DFT results

Crystal  Case  Functional  Remark  Result
Si₀.₅Ge₀.₅(100) with OH on the Si end and H on the Ge end of each dimer, placed on alternate sides of the row  tricarbonyl(trimethylenemethane)ruthenium adsorbed, 1.22 nm² cell  r²SCAN+rVV10  not checked against measurements; one random arrangement of the alloy  E_ads of the molecule (negative = bound) -0.63 eV
Mo(110) surface covered by half a monolayer of oxygen on triply coordinated sites in a (2×1) pattern  reaction HfCp(NMe2)3 → Hf(NMe2)3* + C5H5* (HfCp(NMe2)3 = (cyclopentadienyl)tris(dimethylamido)hafnium), 1.12 nm² cell  optB88-vdW//r²SCAN+rVV10  r2SCAN+rVV10 missed its lab check on barriers; a higher saddle may lie on the way; crowded by its periodic images; the saddle may be that of another motion  transition-state energy relative to the adsorbed state 1.18 eV; ΔE‡ relative to the separated reactants -0.57 eV
Ge(100)-(2×1), with one H on each dimer atom  reaction Ge-H* + Si2H6 → Ge-SiH2(SiH3)* + H2, 1.28 nm² cell  r²SCAN+rVV10  not checked against measurements; other bonds change too  energy of the adsorbed products relative to the separated reactants -0.47 eV; overall energy change of reaction from isolated reactants to isolated products -0.43 eV; desorption energy of the gaseous by-product 0.04 eV
amorphous MoO3 with 4.1 OH per nm² (a model of molybdenum's native oxide)  reaction Hf(NMe2)4 → Hf(NMe2)3* + NMe2* (Hf(NMe2)4 = tetrakis(dimethylamido)hafnium) at a full inhibitor layer of pyridine (bound by pyridine → C5H4N* + H*; 2.0 per nm²), 1.46 nm² cell  rev-vdW-DF2//r²SCAN+rVV10  not checked against measurements; a surface atom is drawn up, over an unknown barrier; from a constrained structure, not a true saddle; its electronic state is in doubt; one patch of a glass that a learned potential made  ΔE‡ relative to the separated reactants -0.76 eV; transition-state energy relative to the adsorbed state 0.16 eV; transition-state destabilization by the inhibitor (positive if raised), inhibited minus uninhibited surface at their respective best sites 0.31 eV
clean W(110) surface  H2 adsorbed on a full inhibitor layer of 2,2,6,6-tetramethyl-3,5-heptanedione (enol) (bound by Hthd → C11H19O2* + ½ H2; 1.3 per nm²), 1.48 nm² cell  transition-state theory on optB88-vdW//r²SCAN+rVV10  r2SCAN+rVV10 missed its lab check on layers' densities and losses  Arrhenius activation energy of molecular desorption at 250 °C 0.04 eV; log10 of the rate coefficient for molecular desorption in s⁻¹ at 150 °C 11.8; log10 of the rate coefficient for molecular desorption in s⁻¹ at 250 °C 12.0; log10 of the rate coefficient for molecular desorption in s⁻¹ at 350 °C 12.0; log10 of the rate coefficient for molecular desorption in s⁻¹ at 450 °C 12.0
(0001)-oriented 4H-SiC whose topmost Si atoms each carry one chemisorbed H  tetrakis(tert-butoxo)hafnium adsorbed, 1.56 nm² cell  r²SCAN+rVV10  on the hexagonally stacked one of this polytype's two terraces  smallest adsorbate–substrate H–H separation 2.51 Å; Q_Bader(adsorbate) -0.02 e
amorphous Si3N4 with 4.3 NH2 and 4.3 NH per nm², carrying the product of Ru(PhEt)(Et-chd) → Ru(PhEt)* + Et-chd  reaction Ru(PhEt)* + H2 → RuH(PhEt·H)*, 1.16 nm² cell, gas at 10 Pa  transition-state theory on optB88-vdW//r²SCAN+rVV10  not checked against measurements; a lower path may exist; a spin crossing wasn't calculated; includes a rearrangement of the surface; its edge-sharing tetrahedra may be unusually reactive; its electronic state is in doubt; one patch of a glass that a learned potential made; the path runs on past a lower product; the precursor's own reaction is doubtful; the product can fall back, so it assumes a further step that takes 1 s; the reference surface relaxed to a lower form; the slab has a lower form; the surface rearranged as it relaxed  log10 of the site-normalized net reaction rate in s⁻¹ at 150 °C, with competing channels neglected -8.4; log10 of the site-normalized net reaction rate in s⁻¹ at 250 °C, with competing channels neglected -6.7; log10 of the site-normalized net reaction rate in s⁻¹ at 350 °C, with competing channels neglected -5.6; log10 of the site-normalized net reaction rate in s⁻¹ at 450 °C, with competing channels neglected -5.4
clean Cu(100) surface  HfCl4 adsorbed on a full inhibitor layer of butanethiol (bound by BuSH → C4H9S* + ½ H2; 5.9 per nm²), less one molecule per cell,, 1.01 nm² cell  optB88-vdW//r²SCAN+rVV10  not checked against measurements; the adsorbed precursor has a lower state, perhaps behind a barrier; the reference layer relaxed to a lower form  E_ads of the molecule (negative = bound) -0.59 eV